DFT results

At the r²SCAN level, a neutral O monovacancy (site 2 of 2) in MnPbMg2O6 [R3, No. 146] (40 atoms/cell) shows a total spin moment per cell of 12 μB and a largest local magnetic moment (spin contribution) of 2.640 μB.

At the WC level, a neutral Ga monovacancy (site 1 of 2) in AlGa2BP4 [P3m1, No. 156] (32 atoms/cell) (remark: doubtful) shows a total spin moment per cell of 1.038 μB.

According to r²SCAN, a neutral Fe monovacancy in AlFeF6 [P-31c, No. 163] (48 atoms/cell) has a total spin moment per cell of 28 μB and a largest local magnetic moment (spin contribution) of 4.201 μB.

At the r2SCAN+D4 level, a C-for-N substitution in Sr4N2HBr [R-3m, No. 166] (1 out of 8) shows a total spin moment per cell of 1 μB and a largest local magnetic moment (spin contribution) of 0.644 μB.

According to r2SCAN+D3(BJ), a N-for-O substitution (site 1 of 3) in IrS2O8 [C2/m, No. 12] (1 out of 24) has a total spin moment per cell of 4 μB and a largest local magnetic moment (spin contribution) of 0.629 μB.

According to HSE, a Sn-for-Sb substitution in In4P2AsSb [P-4m2, No. 115] (1 out of 4) (remark: doubtful) has a total spin moment per cell of 1 μB.

According to GGA-PBEsol, a neutral Al monovacancy (next to 4 Sb) in Al5PSb4 [I-4, No. 82] (40 atoms/cell) (remark: doubtful: the moment doesn't fit the electron count, so bands are partly filled on this k-mesh) has a total spin moment per cell of 0.745 μB and a largest local magnetic moment (spin contribution) of 0.056 μB.

According to PBEsol+U, a N-for-O substitution (site 7 of 8) in TiZrHf2O8 [Pm, No. 6] (12.5% N-doped) has a total spin moment per cell of 1 μB and a largest local magnetic moment (spin contribution) of 0.397 μB.